Simulation summary

[PET-OMAD-S (machine-learned potential)] In3Ga2AlAs6 (space group P2, No. 3), Mg replacing In (site 2 of 2), 1 in 6: substitution energy = -0.12 eV
[vdW-DF] Pt4S3Se3Te2 (space group P1, No. 1), Bi replacing Te (site 1 of 2), 1 in 4 (remark: doubtful: it includes the strain energy of another functional's geometry): substitution energy = 0.29 eV
[rVV10] ZrCl2I2 (space group P2/c), Br substituting for Cl, 1 in 12: substitution energy = 0.43 eV
[PET-OMAD-S (machine-learned potential)] SrAu2Ga2 (space group Cmme, No. 67), Al replacing Ga (5-fold site), 1 in 12: substitution energy = -0.09 eV
[hybrid DFT (HSE06)] hexagonal ZrO, P replacing O, 1 in 18: substitution energy = 5.37 eV
[SevenNet-l3i5 (machine-learned potential)] Sc2TiSnN (space group P4/mmm, No. 123), O replacing N, 1 in 6: substitution energy = -1.82 eV
[SevenNet-l3i5 (machine-learned potential)] TaNb5Mo6 (space group C2/m, No. 12), Mn replacing Nb (site 3 of 3), 1 in 10: substitution energy = 0.41 eV
[hybrid DFT (HSE06)] La2W2O9 (space group P-1), Ge substituting for W (5-fold site), 1 in 4 (remark: doubtful: two programs disagree under PBEsol): substitution energy = 6.39 eV
[r²SCAN+SOC] Ga2AlAs2Sb (space group P3m1, No. 156), Si replacing As (site 1 of 4), 1 in 12: substitution energy = 1.39 eV
[r²SCAN+D3(BJ)] Ti2O3 (space group Immm, No. 71), N replacing O (site 1 of 2), 1 in 27: substitution energy = 1.94 eV
[rev-vdW-DF2] Ca2Al2Se5 (space group P-3m1, No. 164), In replacing Al, 1 in 8: substitution energy = 0.81 eV
[r²SCAN+rVV10] Ni5Si3 (space group P63/mcm, No. 193), Fe replacing Ni (8-fold site), 1 in 20: substitution energy = 0.67 eV
[DFT (r2SCAN)] Hf2Ti2BiSb (space group I4mm, No. 107), In replacing Sb, 1 in 5: substitution energy = 1.19 eV
[DFT (r2SCAN)] In2AlAs2Sb (space group I-4m2, No. 119), S replacing As, 1 in 10 (remark: doubtful): substitution energy = 0.03 eV
[hybrid DFT (HSE06)] Sc2AgGa (space group P4/mmm, No. 123), Sn replacing Ga, 1 in 8: substitution energy = 0.14 eV
[PET-OMat-S (machine-learned potential)] YSc4InN6 (space group Pm), Pb substituting for Sc (site 2 of 4), 1 in 16: substitution energy = 6.48 eV